DFT results

formula  symmetry  system  method  remark  highest Γ-point phonon frequency [cm⁻¹]
AsTa3  Pm-3n  -  DFT (r2SCAN)  doubtful; without LO-TO splitting  236
NbNi5  F-43m  -  DFT-PBEsol  without LO-TO splitting  461
PdPtRhY  Pmmm  -  hybrid DFT (HSE06)  without LO-TO splitting  200
MgMoSe4  C2/c  (010) biaxial strain, ε = +3%  rVV10  without LO-TO splitting  312
ordered Sn0.4Ge0.2Si0.4  R-3m  (0001) biaxial strain, ε = -1.6%  DFT-PBEsol  without LO-TO splitting  414
AlLaLi2O4  I-42m  (110) biaxial strain, ε = +1.6%  DFT-PBEsol  without LO-TO splitting  672
ordered Cs0.75Rb1.25Se  Pm  cell parameters taken from Cs3Rb5Te4  DFT-PBEsol  without LO-TO splitting  101
Zr2SnS2Se4  P3m1  -1.2% uniaxial strain along [11-20]  rVV10  without LO-TO splitting  307
LaPRh  I4_1md  -0.8% uniaxial deformation along [110]  DFT-PBEsol  without LO-TO splitting  336
NbMo2Cu  Ama2  -  PET-OMAD-S (machine-learned potential)  without LO-TO splitting  253
CuNi4Rh3  P4/mmm  cell parameters taken from Rh3CuAl4  DFT-PBEsol  without LO-TO splitting  198
Mg2ScSn  P4/mmm  at 6 GPa  DFT (LDA)  without LO-TO splitting  314